Calculated properties

With transition-state theory on PBE0-D3(BJ), we obtain for the gas-phase reaction LaCp3 + HF → LaCp2F + CpH (remark: not checked against measurements; the saddle lies below the separated products; the reactants first form a complex; the barrier from the reactants' complex may be much higher) a log10 of the rate per molecule in s⁻¹ at a co-reactant partial pressure of 100 Pa and 200 °C of 5.6, a log10 of the rate per molecule in s⁻¹ at a co-reactant partial pressure of 100 Pa and 300 °C of 5.2 and a log10 of the rate per molecule in s⁻¹ at a co-reactant partial pressure of 100 Pa and 400 °C of 5.0.
With r²SCAN+rVV10, we obtain for the reaction SiH3CH3(g) → SiH2CH3* + H* (dissociative adsorption; SiH2CH3 goes to the Ge atom and H to the Si atom) at neighbouring atoms of two dimers in one row (bare Si and bare Ge) on 2×1 reconstruction of the clean Si(001) surface (A = 2.36 nm² per surface cell) (remark: this method missed its lab check on barriers; a state with two lone dangling bonds may have a lower, spin-polarized form) an Ea from the adsorbed state of 0.54 eV, an energy of the transition state above the separated reactants of -0.03 eV and a reverse reaction barrier of 1.92 eV.
With ωB97M-V//r²SCAN+rVV10, we obtain for an inhibitor layer of butanethiol (bound by BuSH + NH2* → C4H9S* + NH3) on amorphous Si2N2O with 1.7 NH2, 3.4 OH and 3.4 NH per nm² (1.18 nm² cell) (remark: r2SCAN+rVV10 missed its lab check on layers' densities and losses; one patch of a glass that a learned potential made; the slab has a lower form; this layer may not form) a reaction energy per added molecule from 0 to 0.8 per nm² of -0.40 eV.
With transition-state theory on HSE06-D3(BJ)//r²SCAN+rVV10, we obtain for the reaction C6H5FN* + H* → FC6H4NH2 at a full inhibitor layer of FC6H4NH2 (bound by FC6H4NH2 + OH* → C6H5NF* + H2O; 3.6 per nm²) on OH-terminated amorphous Al2O3 (7.2 OH nm⁻²) (A = 1.11 nm² per cell) (remark: r2SCAN+rVV10 missed its lab check on layers' densities and losses; one patch of a glass that a learned potential made; the slab has a lower form) an Ea(forward, 250 °C) in the Arrhenius rate law of 0.80 eV, a log10(kf/s⁻¹) at 250 °C of 5.1, a log kb (base 10, backward reaction, s⁻¹) at 250 °C of 6.9, an Ea for desorption of the gaseous product (Arrhenius, 250 °C) of 1.11 eV and a log10[k_des(product) (s⁻¹)] at 250 °C of 7.7.
Calculations on a Hf atom (in Cl3Hf; bonded to 3 Cl, and to Si of the surface) of the adsorbed product of the step Si-H* + HfCl4 → Si-HfCl3* + HCl on Si(111) surface with each outermost Si atom capped by one H atom (at a coverage of 0.87/nm²) with HSE06 ΔSCF on r²SCAN+rVV10 geometries (remark: not checked against measurements; the product may have lower forms; less sure, as electrons probably drifted into a level that the hole pulls down; less sure for a transition metal in a compound) yield an EB(Hf 4f7/2) − EB(Hf 4f7/2 of Hf bonded to 4 Cl in gas-phase HfCl4) of -2.47 eV.
Calculations on the H-transfer step from adsorbed CH3O to the Ni(111) surface, CH3O* → HCHO* + H* with optB88-vdW//rev-vdW-DF2 (remark: the same calculation in rev-vdW-DF2 missed its lab check) yield an ETS − EIS, with the adsorbed reactant as initial state of 0.97 eV.
Calculations on the dissociation of adsorbed CH2CHCHC into adsorbed CHCHCHC and H on the Al/Ni-terminated NiAl(110) surface with harmonic transition-state theory on RPBE//rev-vdW-DF2 yield a lg(k_fwd/s⁻¹) at 200 °C of 4.1, a lg(k_fwd/s⁻¹) at 300 °C of 5.5, a lg(k_fwd/s⁻¹) at 400 °C of 6.4 and a log10 of the site-normalized backward rate constant in s⁻¹ at unit coverages, 300 °C of 8.5.
Calculations on the gas-phase reaction SiI3CH2CHCH2 → SiI2CHCHCH2 + HI with r²SCAN-D4//PBE0-D3(BJ) (remark: not checked against measurements) yield a heat of reaction, ΔH, at 298 K of 267.9 kJ/mol.
With HISS, we obtain for the F_O defect in a-In-Zn-O (In/Zn = 1/3) (site: O, original neighbors: Zn 1.93 Å, Zn 2.02 Å, Zn 2.03 Å, In 2.11 Å, Fermi level: CBM, reference states: ½F2 and ½O2) (remark: a learned potential made the glass; not checked against measurements; one site in one model) a charged-state formation energy (q = +1) of -0.32 eV and a charged-state formation energy (q = -1) of 0.81 eV.
Calculations on an O atom (bonded to 1 In, 1 Ga and 1 Zn; 3.90 Å from the defect) at interstitial H (charge +1; as a hydroxyl; nearest metals In at 2.6 Å, In at 2.8 Å, Ga at 2.8 Å, In at 2.9 Å and Ga at 3.1 Å) in amorphous InGaZnO_x (In/Ga/Zn molar ratio 2/1/1) with DFT (r2SCAN) (remark: not checked against measurements; a learned potential made the glass; without the cell's charged background, about 0.2 eV higher per unit of positive charge; with the core hole its sign may differ) yield an O 1s BE shift (initial state only) vs. mean O BE of the defect-free film of -0.48 eV and an initial-state O 1s core-level binding energy shift relative to the same atom in the defect-free structure of 0.05 eV.
Calculations on the reaction SiHF2* → SiHF* + F* on Mo(111) with rev-vdW-DF2 yield a F-Si bond length in the transition state (breaking bond) of 2.37 Å, an absolute value of the transition-state imaginary frequency, frozen slab of 156 1/cm, a net Bader charge on the adsorbate in the activated complex of -1.07 e and a ZPE correction to the forward barrier of -0.04 eV.
Calculations on the reaction CH3CH2C* → CH3CHC* + H* on Si-terminated C54-TiSi2(111) with RPBE//rev-vdW-DF2 (remark: not checked against measurements) yield a reaction energy for separately adsorbed reactants and products of 0.20 eV.